Calculated properties

Task: estimate the rev-vdW-DF2 result for the reaction Si3H8* → SiH3SiH2* + SiH3* on Si-terminated tetragonal MoSi2(112) precovered with 3.6 (Cp) per nm² (slab area 1.65 × 10⁻¹⁴ cm² per cell) (remark: the barrier may be too high, as the path starts above the reactants' lowest state; the layer rearranges into a higher form than its reference, and a lower one may exist; the search may have missed a lower arrangement of the layer).
Answer: Si-Si distance in the transition state (breaking bond) 2.57 Å, magnitude of the transition state's imaginary frequency (rigid slab) 220 cm-1, net Bader charge on the adsorbate in the transition state -0.03 e and zero-point correction to the forward barrier -0.04 eV